1. Sr2PtZnGe2 (space group P-6m2, No. 187): r2SCAN+rVV10, from the Fermi surface mean plasma frequency 4.25 eV
2. PrRh3B2 (space group P6/mmm, No. 191): r2SCAN+rVV10, from the Fermi surface mean plasma frequency 4.88 eV
3. La3B2N4 (space group Immm, No. 71): r2SCAN+rVV10, from the Fermi surface mean plasma frequency 2.47 eV
4. SrGa3 (space group I4_1/amd, No. 141): r2SCAN+rVV10, from the Fermi surface mean plasma frequency 3.68 eV
5. V3Co3Ni17P6 (space group R3m, No. 160): r2SCAN, from the Fermi surface mean plasma frequency 1.05 eV
6. Ta5Se2 (space group I4/mmm): r2SCAN, from the Fermi surface mean plasma frequency 3.74 eV
7. Ta4NiGa (space group P4/mcc, No. 124): r2SCAN, from the Fermi surface mean plasma frequency 2.46 eV
8. Tl2ZnAlTe5 (space group Imm2, No. 44): r2SCAN+rVV10, from the Fermi surface mean plasma frequency 4.26 eV
9. Hf2NCl2 (space group R-3m, No. 166): r2SCAN, from the Fermi surface mean plasma frequency 4.54 eV
10. Ca6Tl5F2 (space group I4/mmm, No. 139): r2SCAN+rVV10, from the Fermi surface mean plasma frequency 5.09 eV
11. La3Si3F2 (space group Cmcm, No. 63): r2SCAN+rVV10, from the Fermi surface mean plasma frequency 1.92 eV
12. silver(II) oxide (space group P4_2/mmc, No. 131): r2SCAN, from the Fermi surface mean plasma frequency 3.32 eV
13. Ba3SrIrPt3 (space group P63/mmc): r2SCAN+rVV10, from the Fermi surface mean plasma frequency 2.69 eV
14. InTa2S4 (space group Pmm2, No. 25): r2SCAN+rVV10, from the Fermi surface mean plasma frequency 2.18 eV
15. La2C2I (space group P-1, No. 2): r2SCAN, from the Fermi surface mean plasma frequency 3.21 eV
16. HfNiSb (space group Pnma, No. 62): r2SCAN, from the Fermi surface mean plasma frequency 2.99 eV
17. KAu5 (space group P6/mmm, No. 191): r2SCAN, from the Fermi surface mean plasma frequency 5.60 eV
18. Sc2W2AlC2N (space group P6_3/mmc, No. 194): r2SCAN, from the Fermi surface mean plasma frequency 1.70 eV
19. YPaIr2Ge4 (space group Immm): r2SCAN, from the Fermi surface mean plasma frequency 2.22 eV
20. CsRb2PtGe4 (space group Pmmn, No. 59): r2SCAN+rVV10, from the Fermi surface mean plasma frequency 2.89 eV
21. Cs2Au3Zn3 (space group P3m1, No. 156): r2SCAN+rVV10, from the Fermi surface mean plasma frequency 4.16 eV
22. WReTe2 (space group P-6, No. 174): r2SCAN+rVV10, from the Fermi surface mean plasma frequency 1.07 eV
23. Ba4Pt5Si3 (space group R3, No. 146): PBE, from the Fermi surface mean plasma frequency 2.36 eV
24. ThPdAg (space group I4/mmm, No. 139): PBE, from the Fermi surface mean plasma frequency 3.50 eV